DFT results

ωB97M-V//ωB97X-D3(BJ) predicts that gaseous WF2Cl2 (name: dichlorodifluorotungsten) has a positive-ion energy change on relaxing from the neutral's geometry of -0.52 eV and an energy change of the anion on relaxation from the neutral geometry of -1.58 eV.
ωB97M-V//ωB97X-D3(BJ) gives gaseous SiF3(O2CH) (name: trifluoro(formato)silane) a positive-ion energy change on relaxing from the neutral's geometry of -0.65 eV.
ωB97M-V//ωB97X-D3(BJ) predicts that gaseous Ti(NH2)3 (name: triamidotitanium) has a positive-ion energy change on relaxing from the neutral's geometry of -0.28 eV.
ωB97M-V//ωB97X-D3(BJ) predicts that gaseous WFCl (name: chlorofluorotungsten) (remark: a ground state's spin is unsure) has a positive-ion energy change on relaxing from the neutral's geometry of -0.12 eV and an energy change of the anion on relaxation from the neutral geometry of -0.24 eV.
ωB97M-V//ωB97X-D3(BJ) gives gaseous SF2Br (name: bromodifluorosulfur) a positive-ion energy change on relaxing from the neutral's geometry of -2.54 eV and an energy change of the anion on relaxation from the neutral geometry of -1.03 eV.
ωB97M-V//ωB97X-D3(BJ) predicts that gaseous SiFI2 (name: fluorodiiodosilyl radical) has a positive-ion energy change on relaxing from the neutral's geometry of -1.03 eV and an energy change of the anion on relaxation from the neutral geometry of -0.97 eV.
ωB97M-V//ωB97X-D3(BJ) gives gaseous In(CH2SiMe3)Cl2 (name: dichloro(trimethylsilylmethyl)indium) a positive-ion energy change on relaxing from the neutral's geometry of -0.74 eV and an energy change of the anion on relaxation from the neutral geometry of -1.52 eV.
ωB97M-V//ωB97X-D3(BJ) gives gaseous Mo(NtBu)(NH2) (name: amido(tert-butylimido)molybdenum) a positive-ion energy change on relaxing from the neutral's geometry of -0.66 eV and an energy change of the anion on relaxation from the neutral geometry of -0.06 eV.
ωB97M-V//ωB97X-D3(BJ) gives gaseous ZrCp2Me2 (name: bis(cyclopentadienyl)dimethylzirconium) a positive-ion energy change on relaxing from the neutral's geometry of -0.85 eV.
ωB97M-V//ωB97X-D3(BJ) gives gaseous ZnEt(OiPr) (name: ethyl(isopropoxo)zinc) a positive-ion energy change on relaxing from the neutral's geometry of -0.38 eV.
ωB97M-V//ωB97X-D3(BJ) gives gaseous TaS (name: tantalum monosulfide) (remark: a ground state's spin is unsure) a positive-ion energy change on relaxing from the neutral's geometry of -0.02 eV.
ωB97M-V//ωB97X-D3(BJ) gives gaseous GaOI (name: iodooxogallium) a positive-ion energy change on relaxing from the neutral's geometry of -0.23 eV and an energy change of the anion on relaxation from the neutral geometry of -1.06 eV.
ωB97M-V//ωB97X-D3(BJ) gives gaseous Ni(OMe) (name: methoxonickel) a positive-ion energy change on relaxing from the neutral's geometry of -0.12 eV.
ωB97M-V//ωB97X-D3(BJ) gives gaseous Ru(Me-amd)(CO)2 (name: dicarbonyl(N,N'-dimethylacetamidinato)ruthenium) (remark: a ground state's spin is unsure) a positive-ion energy change on relaxing from the neutral's geometry of -0.30 eV.
ωB97M-V//ωB97X-D3(BJ) predicts that gaseous SiMe2(OH) (name: hydroxodimethylsilicon) has a positive-ion energy change on relaxing from the neutral's geometry of -1.21 eV and an energy change of the anion on relaxation from the neutral geometry of -0.60 eV.
ωB97M-V//ωB97X-D3(BJ) gives gaseous SnH(CF3) (name: hydrido(trifluoromethyl)tin) a positive-ion energy change on relaxing from the neutral's geometry of -0.49 eV and an energy change of the anion on relaxation from the neutral geometry of -0.08 eV.
ωB97M-V//ωB97X-D3(BJ) predicts that gaseous NiF (name: nickel monofluoride) has a positive-ion energy change on relaxing from the neutral's geometry of -0.14 eV.
ωB97M-V//ωB97X-D3(BJ) predicts that gaseous Ga(O2CH) (name: (formato)gallium) has a positive-ion energy change on relaxing from the neutral's geometry of -0.25 eV.
ωB97M-V//ωB97X-D3(BJ) predicts that gaseous RhFCl2 (name: dichlorofluororhodium) (remark: a ground state's spin is unsure) has a positive-ion energy change on relaxing from the neutral's geometry of -0.09 eV and an energy change of the anion on relaxation from the neutral geometry of -0.33 eV.
ωB97M-V//ωB97X-D3(BJ) predicts that gaseous Rh(MeCp)(C2H4) (name: (ethylene)(methylcyclopentadienyl)rhodium) has a positive-ion energy change on relaxing from the neutral's geometry of -0.39 eV and an energy change of the anion on relaxation from the neutral geometry of -0.35 eV.
ωB97M-V//ωB97X-D3(BJ) predicts that gaseous ZrCl(OMe)2 (name: chlorodimethoxozirconium) has a positive-ion energy change on relaxing from the neutral's geometry of -0.25 eV and an energy change of the anion on relaxation from the neutral geometry of -0.05 eV.
ωB97M-V//ωB97X-D3(BJ) predicts that gaseous ZnMe2(thf) (name: dimethyl(tetrahydrofuran)zinc) has a positive-ion energy change on relaxing from the neutral's geometry of -1.06 eV.
ωB97M-V//ωB97X-D3(BJ) predicts that gaseous PH2Ph (name: phenylphosphine) has a positive-ion energy change on relaxing from the neutral's geometry of -0.89 eV.
ωB97M-V//ωB97X-D3(BJ) gives gaseous GaMe2I (name: iododimethylgallium) a positive-ion energy change on relaxing from the neutral's geometry of -0.30 eV.
ωB97M-V//ωB97X-D3(BJ) gives gaseous Si(NMe2) (name: (dimethylamido)silicon) a positive-ion energy change on relaxing from the neutral's geometry of -0.09 eV.
ωB97M-V//ωB97X-D3(BJ) gives gaseous PtO (name: platinum monoxide) a positive-ion energy change on relaxing from the neutral's geometry of 0.00 eV and an energy change of the anion on relaxation from the neutral geometry of -0.02 eV.
ωB97M-V//ωB97X-D3(BJ) predicts that gaseous SiH3O (name: siloxy radical) has an E(cation, rearranged minimum) − E(cation, neutral geometry) of -5.37 eV and an energy change of the anion on relaxation from the neutral geometry of -0.49 eV.
ωB97M-V//ωB97X-D3(BJ) gives gaseous SiMe3(OCH2CF3) (name: trimethyl(2,2,2-trifluoroethoxy)silane) a positive-ion energy change on relaxing from the neutral's geometry of -0.69 eV.
ωB97M-V//ωB97X-D3(BJ) predicts that gaseous TiH3 (name: titanium trihydride) has an E(cation, rearranged minimum) − E(cation, neutral geometry) of -1.87 eV and an energy change of the anion on relaxation from the neutral geometry of -0.25 eV.
ωB97M-V//ωB97X-D3(BJ) gives gaseous SiH3(OEt) (name: ethoxysilane) a positive-ion energy change on relaxing from the neutral's geometry of -0.49 eV.
ωB97M-V//ωB97X-D3(BJ) predicts that gaseous Si(SiH3)3 (name: tris(silyl)silicon) has a positive-ion energy change on relaxing from the neutral's geometry of -0.55 eV and an energy change of the anion on relaxation from the neutral geometry of -0.79 eV.
ωB97M-V//ωB97X-D3(BJ) gives gaseous Mg(OAc) (name: (acetato)magnesium) a positive-ion energy change on relaxing from the neutral's geometry of -0.16 eV and an energy change of the anion on relaxation from the neutral geometry of -0.14 eV.